DFT results

amorphous HfO₂ with a surface OH density of 6.7 nm⁻², C atom (bonded to 3 H and Al) of intact adsorbed AlMeCl2, coverage = 0.84/nm2 by HSE06 ΔSCF on r²SCAN+rVV10 geometries (remark: its lab check passed, but had no case like this; one small patch, and a learned potential made the glass; partly dissociated, with a bond stretched by over 18%) -> C 1s core ionization energy (relative to the vacuum level of the surface with no adsorbate, calibrated using one experimental peak) 287.59 eV
α-cristobalite SiO₂(101) surface with 2.4 OSi(CH3)3 and 2.4 OH groups per nm², C atom (in a molecule with no bond to the surface; bonded to 3 H and N; C-N 1.45 Å; one of 7 alike) of intact adsorbed Sn(NMe2)4, coverage = 0.61/nm2 by HSE06 ΔSCF on r²SCAN+rVV10 geometries (remark: its lab check passed, but had no case like this; one of several forms of this termination; at best metastable, as a reacted form is lower) -> C 1s core ionization energy (relative to the vacuum level of the surface with no adsorbate, calibrated using one experimental peak) 290.49 eV